Calculations on gaseous HfH(NMe2) (name: (dimethylamido)hydridohafnium) with B2GP-PLYP-D3(BJ)//ωB97X-D3(BJ) (remark: not checked against measurements; the spin-orbit correction may lower a closed shell slightly too much) yield an IE_v of 6.43 eV and an adiabatic ionization energy of 6.21 eV.
Calculations on gaseous ZnMe(NMe2) (name: (dimethylamido)(methyl)zinc) with PBE0-D3(BJ)//ωB97X-D3(BJ) (remark: not checked against measurements) yield an IE_v of 7.40 eV.
With ωB97M-V//ωB97X-D3(BJ), we obtain for gaseous Rh(dmae)2 (name: bis(2-dimethylaminoethoxo)rhodium) (remark: not checked against measurements) an IE_v of 6.72 eV, an adiabatic ionization energy of 6.48 eV, an adiabatic electron affinity (AEA) of 0.38 eV and a vertical photodetachment energy of the anion of 0.65 eV.
Calculations on gaseous Zr(NMe2)4 (name: tetrakis(dimethylamido)zirconium (TDMAZ)) with r2SCAN-D4//ωB97X-D3(BJ) (remark: not checked against measurements) yield an IE_v of 6.68 eV and an adiabatic ionization energy of 6.46 eV.
Calculations on gaseous ZnEt2(NMe3) (name: diethyl(trimethylamine)zinc) with ωB97M-V//ωB97X-D3(BJ) (remark: not checked against measurements) yield an IE_v of 7.88 eV and an adiabatic ionization energy of 7.02 eV.
Calculations on gaseous AlH(NiPr2) (name: (diisopropylamido)hydridoaluminium) with B2GP-PLYP-D3(BJ)//ωB97X-D3(BJ) (remark: not checked against measurements) yield an IE_v of 7.13 eV, an adiabatic ionization energy of 5.84 eV, a vertical electron affinity (VEA) of 0.52 eV, an adiabatic electron affinity (AEA) of 1.01 eV and a vertical photodetachment energy of the anion of 1.31 eV.
Calculations on gaseous Fe(C4H6)(CO) (name: (butadiene)(carbonyl)iron) with B2GP-PLYP-D3(BJ)//ωB97X-D3(BJ) (remark: not checked against measurements; spin-contaminated) yield an IE_v of 7.39 eV, a vertical electron affinity (VEA) of -0.23 eV and a vertical photodetachment energy of the anion of 1.58 eV.
With r2SCAN-D4//ωB97X-D3(BJ), we obtain for gaseous Ni(CO)(N2) (name: carbonyl(dinitrogen)nickel) (remark: not checked against measurements; the double hybrid and the other functionals disagree) an IE_v of 8.07 eV, an adiabatic ionization energy of 8.08 eV, a vertical electron affinity (VEA) of 0.50 eV, an adiabatic electron affinity (AEA) of 0.77 eV and a vertical photodetachment energy of the anion of 0.82 eV.
Calculations on gaseous ZrF4(NH3) (name: amminetetrafluorozirconium) with r2SCAN-D4//ωB97X-D3(BJ) (remark: not checked against measurements) yield an IE_v of 12.02 eV and an adiabatic ionisation energy (cation relaxes to weakly associated fragments) of 10.20 eV.
With r2SCAN-D4//ωB97X-D3(BJ), we obtain for gaseous CuEt (name: ethylcopper) (remark: not checked against measurements) an IE_v of 8.27 eV, an adiabatic ionization energy of 8.05 eV, a vertical electron affinity (VEA) of 0.45 eV, an adiabatic electron affinity (AEA) of 0.49 eV and a vertical photodetachment energy of the anion of 0.54 eV.
With B2GP-PLYP-D3(BJ)//ωB97X-D3(BJ), we obtain for gaseous Pt(CO)2(OH2) (name: aquadicarbonylplatinum) (remark: not checked against measurements) an IE_v of 9.01 eV, a vertical electron affinity (VEA) of 0.32 eV, an adiabatic EA with the anion optimized to a complex of weakly interacting fragments of 1.18 eV and a vertical photodetachment energy of the anion (loosely associated fragments) of 1.31 eV.
Calculations on gaseous PdCp(OH) (name: (cyclopentadienyl)(hydroxo)palladium) with ωB97M-V//ωB97X-D3(BJ) (remark: not checked against measurements; a ground state's spin is unsure) yield an IE_v of 7.78 eV, an adiabatic ionization energy of 7.45 eV, a vertical electron affinity (VEA) of 1.38 eV and an adiabatic electron affinity (AEA) of 1.90 eV.